Simulation summary

1. bare Pt(111), surface Pt atom (bonded to 9 Pt, and to Hf of the adsorbate; level with the adsorbate-free surface's top heavy atom; one of 3 alike) beside the adsorbed product of the step HfCl4 → HfCl3* + Cl*, coverage 0.94 per nm²: r2SCAN ΔSCF on r2SCAN+rVV10 geometries (remark: its lab check passed, but had no case like this; the program warned about the relaxation's electronic state; the product may have lower forms) Pt 4f7/2 XPS peak position on a Fermi-referenced binding-energy scale calibrated with one measured line 71.06 eV, Pt 4f7/2 relative binding energy (substrate line set to zero) -0.01 eV, initial-state Pt 4f7/2 chemical shift referenced to the substrate signal -0.31 eV, screening component of the substrate-referenced platinum 4f7/2 binding-energy shift 0.30 eV